Computed values

* RhMn3H (space group P-4m2): r2SCAN meta-GGA gain of a non-collinear order over the lowest collinear one 66.0 meV per magnetic atom, gain of a non-collinear order with the crystal held 78.3 meV per magnetic atom, gain of a non-coplanar order over the lowest flat or collinear one 0.0 meV per magnetic atom, gain of the lowest order found, collinear or not, over the try's own 66.0 meV per magnetic atom, angle between the nearest spins that lie on no one line 120 °, net moment per magnetic atom with spins free to turn 0.00 μB
* Re2W2ScC4(01-12) surface (space group P3m1): r2SCAN meta-GGA surface energy 2.79 J/m²
* LiMnRh4Al6 (space group P-3m1): r2SCAN meta-GGA net moment 0.00 μB per atom
* Zr2Cr3Si5 (space group C2/c), no spin: r2SCAN meta-GGA energy of formation -0.41 eV per atom
* KCo(HCO2)3 (space group C2/c): r2SCAN+U (remark: the magnetic order is undecided) net moment 0.21 μB per atom
* Ga3CsTe8Cl12 (space group P1), start: HSE06: GW (G0W0 from HSE06) calculated band gap 1.98 eV
* MgBaGe (space group P4/nmm): r2SCAN meta-GGA energy of formation -0.64 eV per atom
* NiTiY (space group P4/nmm): r2SCAN meta-GGA energy of formation -0.31 eV per atom
* ScB3S6 (space group P-6): r2SCAN+rVV10 calculated least direct gap 0.86 eV
* TiZr3Pb4O12 (space group I4mm): r2SCAN meta-GGA net moment 0.00 μB per atom
* CrGa2O5 (space group C2/m): r2SCAN+U (remark: the magnetic order is undecided) largest atomic moment 1.78 μB, magnetisation 0.25 T, lead of parallel spins over the best other order 0.0 meV per magnetic atom
* Cu3Ru3Ti4 (space group P2_1/m): r2SCAN meta-GGA energy of formation -0.53 eV per atom